initially clean Ru(10-10) after adsorption of 4.4 O atoms per nm², reaction O(g) → O(surface), simulation cell with a 0.92 nm² cross-section parallel to the surface; RPBE//r²SCAN+rVV10 (remark: r2SCAN+rVV10 missed its lab check; r2SCAN+rVV10's magnetism here may be an artefact); average ΔE of reaction over the coverage range from zero to the present coverage: -5.32 eV
the reaction COH* → CO* + H* on Ir(111); harmonic transition-state theory on rev-vdW-DF2 (remark: this method missed its lab check on barriers); log10(kf/s⁻¹) at 200 °C: 2.9; log10(kf/s⁻¹) at 300 °C: 4.6; log10(kf/s⁻¹) at 400 °C: 5.8; lg(k_rev/s⁻¹) at 300 °C, site-normalised, unit coverages: -2.8
anatase TiO₂, interstitial fluorine atom; G0W0@r²SCAN + r²SCAN relaxation energies (remark: a lower state may be missing; a charge may not be stable; the carriers may be the host's own; the host's gap is unsure; the carriers probably lie mostly on the host's atoms; the guest may have taken a host atom's site; a doubtful quasiparticle; not converged with the cell's size; not checked against measurements); triple donor level (3+/2+) above Ev: 0.06 eV
the gas-phase reaction CH3N(CH3)CH2CH2NCH2 → HN(CH3)2 + CH2CHNCH2; r²SCAN-D4//PBE0-D3(BJ) (remark: the same calculation in ωB97M-V missed its lab check on main-group barriers); transition-state enthalpy relative to reactants at 298 K, one step: 203.0 kJ mol⁻¹
AlCl₃ adsorbate on the Ti-terminated face of bare TiN(111), undissociated, 1.08 molecules/nm²; rev-vdW-DF2 (remark: the same calculation in r2SCAN+rVV10 missed its lab check; counts from the monomer, though the vapour can be largely dimers; at best metastable, as a reacted form is lower in r2SCAN+rVV10); E_slab+ads − E_slab − E_ads,free: -2.91 eV
an isolated pair of neutral Si and Sc atoms, lowest electronic state found, positive if the Sc end is positive; scalar-relativistic r²SCAN; dipole moment with the atoms 1 Å apart: 3.44 D; dipole moment with the atoms 1.1 Å apart: 3.73 D; dipole moment with the atoms 1.2 Å apart: 2.11 D; dipole moment with the atoms 1.3 Å apart: 2.13 D; dipole moment with the atoms 1.4 Å apart: 1.90 D; dipole moment with the atoms 1.5 Å apart: 1.19 D
amorphous Ta2O5 with 4.7 OH per nm², methoxo(methyl)bis(methylcyclopentadienyl)hafnium adsorbed, 1.27 nm² cell; transition-state theory on r²SCAN+rVV10 (remark: not checked against measurements; one patch of a glass that a learned potential made; the adsorbed molecule has a nearly broken bond; the slab has a lower form); Arrhenius parameter Ea of molecular desorption at 250 °C: 1.79 eV; log10(A_des / s⁻¹) for molecular desorption at 250 °C: 21.8; decadic logarithm of the molecular desorption rate constant in s⁻¹ at 150 °C: 0.4; decadic logarithm of the molecular desorption rate constant in s⁻¹ at 250 °C: 4.5; decadic logarithm of the molecular desorption rate constant in s⁻¹ at 350 °C: 7.2; decadic logarithm of the molecular desorption rate constant in s⁻¹ at 450 °C: 9.2
amorphous SiO₂ with 2.1 OSiMe3/nm² and 2.1 OH/nm², band of the O-H stretch of hydrogen-bonded OH bonded to Si (one mode per cell), cell covering 1.5 square nanometres; DFT (PBEsol) (remark: such values missed their lab check in r2SCAN+rVV10; one small patch, and a learned potential made the glass); harmonic vibrational frequency: 3334 cm^-1
Σ11 (113) symmetric tilt grain boundary about the [1-10] axis in fluorite CoSi₂, with Zn substituting for Co, with 2.13 solute atoms per square nanometre; PBEsol + Landauer transport (remark: the same calculation in r2SCAN missed its lab check on pure metals' clean boundaries; may not be converged); change in specific resistance relative to the clean grain boundary: 0.49 fΩ m²; area-normalized resistance: 2.36 fΩ m²; ⟨R⟩, average electron reflection probability: 65.7 %; Landauer–Büttiker conductance per unit area: 0.2781 ×10¹⁵ S/m²
Si₃₂P₄O₇₄ supercell representing PSG with Si/P = 8, reaction Si-O + H2O → Si-OH + H-O of one molecule with one Si-O bond, one 1.62 Å bond taken as typical, in a 137° Si–O–Si linkage with 4 O on the attacked Si and 2 Si on the leaving-group O, on reaching the transition state; r²SCAN+rVV10 (remark: the glass is a bond-switching model); Bader charge on the attacked Si atom: 3.25 e; Bader charge on the leaving O atom: -1.54 e; Bader charge of the molecule-derived O: -1.40 e; q_Bader(transferred H): 0.66 e
bare W(110), reaction Ru(tmm)(CO)3 → Ru(tmm)(CO)3* (between the inhibitors; Ru(tmm)(CO)3 = tricarbonyl(trimethylenemethane)ruthenium) at a full inhibitor layer of butanal (bound by butanal → C4H7O* + ½ H2; 4.0 per nm²), less one molecule per cell,, 1.48 nm² cell; optB88-vdW//r²SCAN+rVV10 (remark: not checked against measurements; the inhibitors move aside, over an unknown barrier; the top may be a constrained point on the way into the layer); apparent barrier (transition state vs. separated reactants): 0.55 eV; surface reaction barrier starting from the adsorbed state: 1.57 eV
SiCl2I2 adsorbed on Ni-terminated δ-Ni2Si(100) (axes b < a < c); optB88-vdW//rev-vdW-DF2 (remark: the same calculation in rev-vdW-DF2 missed its lab check on binding energies; some starts fell apart, so it may be short-lived); harmonic free energy of adsorption at 10 Pa and 200 °C: -0.36 eV; harmonic free energy of adsorption at 10 Pa and 300 °C: -0.09 eV; harmonic free energy of adsorption at 10 Pa and 400 °C: 0.18 eV
a-InGaZnO₄ cooled at a rate of 270 × 10¹² K/s, O atom (bonded to 2 In and 1 Ga; 3.12 Å from the defect) at an O vacancy (charge 0; the missing O was bonded to 2 In, 1 Ga and 1 Zn; nearest metals Zn at 1.8 Å, In at 1.9 Å, In at 2.7 Å, Ga at 3.3 Å and Ga at 3.5 Å); r2SCAN meta-GGA (remark: such values missed their lab check; a learned potential made the glass; includes a lasting rearrangement of the glass); ¹⁷O QCC (C_Q): 6.19 MHz; EFG asymmetry parameter η: 0.24
gas-phase dissociative ionization e⁻ + Ni(allyl)2 → Ni(allyl)⁺ + allyl + 2 e⁻; PBE0-D3(BJ)//ωB97X-D3(BJ) (remark: not checked against measurements); 0 K thermochemical limit for the reaction: 10.03 eV
monoclinic (P21/c) ZrO2, clamped to the polar phase's (001) plane at -1% biaxial strain, in its own lowest orientation; DFT-LDA (remark: not checked against measurements); energy relative to the polar orthorhombic Pca2_1 film: -31.3 meV per formula unit
gas-phase electron-impact dissociative ionization e + IrH(PF₃)₂ → Ir(PF₃)₂⁺ + H + 2e; PBE0-D3(BJ)//ωB97X-D3(BJ) (remark: not checked against measurements); 0 K thermochemical limit for the reaction: 10.69 eV
Gd-doped wurtzite Al₀.₇₅Sc₀.₂₅N with Gd on 4.17% of cation sites, zero pressure, one Al₃₄Sc₁₂Gd₂N₄₈ SQS; r²SCAN+rVV10 (remark: the same calculation in HSE06 missed its lab check; 4f levels left out); calculated bandgap (counting any defect levels): 3.73 eV
p(2×2) asymmetric-dimer phase of bare Si(100), band of the N-C stretch of CH3 bonded to N (mixed with the rock of CH3 bonded to C; the lower in wavenumber of 2 such; 2 modes per cell) at the reacting site after the step Hf(NEtMe)4 → Hf(NEtMe)3* + NEtMe*, cell covering 1.2 square nanometres; DFT (PBEsol) (remark: the product may have lower forms); intensity-weighted centroid of the harmonic frequencies: 972 cm^-1
monoclinic HfO₂, interstitial gold atom, charge +2, spin 1/2, about Ci symmetry, nucleus: Au with 4 O at 2.09 to 2.10 Å and 2 Hf at 2.61 Å, part of the defect and with the most spin; r²SCAN on HSE06 geometries (remark: transition-metal guests' couplings missed their lab check; this charge is never the stable one; the orbital term is left out, and may be large); ¹⁹⁷Au Fermi contact term a_iso: -212 MHz; b(¹⁹⁷Au) (A∥ = A_iso + 2b): -20.9 MHz
gaseous V(NEtMe)4, name: tetrakis(ethylmethylamido)vanadium; binary-encounter-Bethe (BEB) theory on Hartree-Fock orbitals with an ωB97M-V threshold (remark: not checked against measurements; Hartree-Fock's electronic state may differ from DFT's); electron collisional ionisation rate coefficient in a Maxwellian plasma with kT_e = 2 eV: 1.5e-15 m³/s; electron collisional ionisation rate coefficient in a Maxwellian plasma with kT_e = 3 eV: 9.6e-15 m³/s; electron collisional ionisation rate coefficient in a Maxwellian plasma with kT_e = 5 eV: 5.7e-14 m³/s; electron collisional ionisation rate coefficient in a Maxwellian plasma with kT_e = 10 eV: 2.9e-13 m³/s
AbC AcB-stacked antiparallel bilayer SnS₂, atomic planes listed from the bottom, A/B/C for anions and a/b/c for cations; rev-vdW-DF2 (remark: not checked against measurements); Δφ (electrostatic potential in vacuum, above minus below): 18.7 mV; interlayer shear phonon frequency with the layers treated as rigid: 20.4 cm^-1; wavenumber of the rigid-layer breathing mode: 32.5 cm^-1; site-averaged interlayer electrostatic potential difference φ_upper − φ_lower: 19.2 mV
splitting of chemisorbed MoOI₂ into adsorbed MoI₂ and an oxygen adatom on Si-terminated MoSi₂(112) with the tetragonal structure; harmonic transition-state theory on r²SCAN+rVV10//rev-vdW-DF2 (remark: the same calculation in rev-vdW-DF2 missed its lab check on barriers); log10(kf/s⁻¹) at 200 °C: 8.5; log10(kf/s⁻¹) at 300 °C: 9.2; log10(kf/s⁻¹) at 400 °C: 9.8; lg(k_rev/s⁻¹) at 300 °C, site-normalised, unit coverages: 4.1
rutile GeO₂, antimony substitutional on germanium, charge +1, atom: O with 2 Ge at 1.89 Å and 1 Sb at 1.96 Å, 2.0 Å from the defect; HSE06 ΔSCF on r²SCAN geometries (remark: such values missed their lab check); O 1s XPS chemical shift relative to the defect-free host: 0.76 eV
bare (110)-oriented molybdenum surface, C atom (in C3H9Si; bonded to 3 H and Si, and to Mo of the surface; one of 2 alike) of the adsorbed product of the step SiMe3(NMe2) → SiMe3* + NMe2*, 0.89 nm⁻² coverage; r²SCAN+rVV10 (remark: the product may have lower forms); smallest bond length d(C–H): 1.09 Å; longest C–H bond: 1.13 Å; C–Si bond length: 1.92 Å; carbon–molybdenum bond distance to the surface: 2.64 Å; height relative to the topmost heavy atom of the surface before adsorption: 2.7 Å
gas-phase dissociation Ru(allyl)Br → RuBr + allyl; B2GP-PLYP-D3(BJ)//ωB97X-D3(BJ) (remark: not checked against measurements); bond dissociation energy (BDE) at 0 K: 3.22 eV
amorphous In2O3, O atom (bonded to 4 In; to 3 In without the defect; 3.78 Å from the defect) at an O vacancy holding two H (charge 0; as two H on metals; the missing O was bonded to 4 In; nearest metals In at 1.8 Å, In at 2.4 Å, In at 2.5 Å, In at 3.1 Å and In at 3.7 Å); r2SCAN meta-GGA (remark: not checked against measurements; a learned potential made the glass; with the core hole its sign may differ); initial-state O 1s core-level binding energy shift relative to the O average in the defect-free film: -0.08 eV; defect-induced initial-state shift in the O 1s binding energy of the same atom: 0.23 eV
H₂SO₄-promoted Si–N hydrolysis of the silicon nitride model cluster Si(NH₂)₂(OH)-NHSiH₃ in water, 3 additional explicit water molecules, 1 M preassociated etchant, associative pathway; r²SCAN-D4/SMD//B3LYP-D4 (remark: this method missed its lab check); Gibbs free energy of association of the separated reactants into the reactant complex at 25 °C: -32.2 kJ mol⁻¹; Gibbs free energy change at 25 °C from the separated reactants to transition state 1 (Si-O bond-forming step): -22.1 kJ mol⁻¹; free energy of intermediate 1 (adduct) at 25 °C with respect to the separated reactants: -59.3 kJ mol⁻¹; Gibbs free energy of the second intermediate (adduct) relative to the separated reactants at 25 °C: -86.4 kJ mol⁻¹; Gibbs energy ΔG of transition state 3 (hydrogen transfer step) with respect to infinitely separated reactants at 25 °C: -70.7 kJ mol⁻¹; ΔG(INT3, adduct) vs. separated reactants at 25 °C: -73.3 kJ mol⁻¹
SiGe (F-43m) with Ga on 6.25% of the Ge sites (1.5×10²¹ cm⁻³), ordered alloy, periodic array of neutral dopants, at the undoped r2SCAN lattice, no spin-orbit coupling; TASK on r²SCAN geometries (remark: not checked against measurements); dopant-induced VB edge shift (host-core reference): 0.199 eV; VBM spectral weight: 96 %; proportion of the VBM wavefunction residing on Ga: 6.0 %; ΔEC on doping (host-core aligned): 0.113 eV; band-unfolding weight of the CBM state: 99 %; proportion of the CBM wavefunction residing on Ga: 2.3 %
gas-phase ligand exchange MoH2Cp2 + SiH2I2 → MoHCp2I + SiH3I; transition-state theory with Eckart tunneling on ωB97M-V//ωB97X-D3(BJ) (remark: not checked against measurements; part of the path wasn't followed, so the barrier may be higher); log10 of the ratio of reaction rate to collision rate at 100 °C in the high-pressure limit: -18.3; log10 of the ratio of reaction rate to collision rate at 200 °C in the high-pressure limit: -15.6; log10 of the ratio of reaction rate to collision rate at 300 °C in the high-pressure limit: -13.9; log10 of the ratio of reaction rate to collision rate at 400 °C in the high-pressure limit: -12.7
isolated Cu adatom on Cu(111) biaxially stretched by 1.5%; RPBE (remark: not checked against measurements); lowest hopping diffusion barrier: 0.057 eV
polar orthorhombic (Pca21) Hf0.25Zr0.75O2 with uncompensated vacancies on 3.12% of the O sites, stress-free, one quasi-random Zr24Hf8O62 cell, single domain, axis 1 the long one and 3 along the polarization as counted from fluorite; DFT (PBEsol) (remark: not checked against measurements); piezoelectric modulus e33: -1.83 C/m²; piezoelectric modulus e31: -1.38 C/m²; piezoelectric modulus e32: -1.62 C/m²; piezoelectric modulus e15: -0.23 C/m²; piezoelectric modulus e24: 0.74 C/m²
ZrO₂:Gd,Ga (antipolar Pbca, Gd = 6.25% of cations, Ga = 6.25% of cations, compensating V_O = 3.12% of O sites), zero pressure, one Zr₂₈Gd₂Ga₂O₆₂ SQS; r²SCAN+rVV10; Bader charge of Gd (average): 2.20 e; Bader charge of Zr (average): 2.68 e; Bader charge of Ga (average): 2.01 e; Bader charge of O (average): -1.35 e